DFT results

RbInSb (C2/m) was studied in r2SCAN+rVV10, where its formation energy from the elements equals -0.51 eV/atom.
Within DFT (r2SCAN), Fe2NiPd (I4/mmm) is found to have a formation energy from the elements of -0.09 eV/atom.
Sr2As6O11 (P1) was studied in DFT (r2SCAN), where its formation energy from the elements equals -1.78 eV/atom.
GaGeF5 (Immm) was studied in DFT (r2SCAN), where its formation energy from the elements equals -2.48 eV/atom.